Computed values

Q: What does PET-MAD-S 1.6 (machine-learned potential) give for LiBaGaF6 [P-31m]?
A: The volume per atom is 14.0 Å³ per atom.

Q: What does CHGNet 0.3.0 (machine-learned potential) give for ordered Ge0.5Si0.5O2 [#113]?
A: The volume per atom is 8.9 Å³ per atom.

Task: estimate the GFN1-xTB (tight binding) result for Ge3Si2Sn [#119] (-1.5% isotropic strain within the (001) plane).
Answer: volume per atom 24.2 Å³ per atom

Task: estimate the PBEsol result for Al5As6Ga [#157].
Answer: volume per atom 22.9 Å³ per atom